DFT results

crystal  case  functional  remark  log10 of the uptake rate ratio of Mo(110) to Si<sub>3</sub>N<sub>4</sub> at 150 °C  log10 of the uptake rate ratio of Mo(110) to Si<sub>3</sub>N<sub>4</sub> at 250 °C  log10 of the uptake rate ratio of Mo(110) to Si<sub>3</sub>N<sub>4</sub> at 350 °C
bare Mo(110) versus amorphous Si3N4 with 4.3 NH2 and 4.3 NH per nm²  initial uptake of Mo(CO)6 after the inhibitor bis(dimethylamino)dimethylsilane (100 Pa; a full layer wherever it stays), precursor at 10 Pa  transition-state theory on optB88-vdW//r2SCAN+rVV10 (no better than guessing on published processes)  r2SCAN+rVV10 missed its lab check on sticking probabilities; first steps on ideal surfaces, not a film's selectivity; one patch of a glass that a learned potential made; the slab has a lower form; this approach missed its lab check on selectivity; uptake on Mo(110) is rough  2.0  1.4  0.9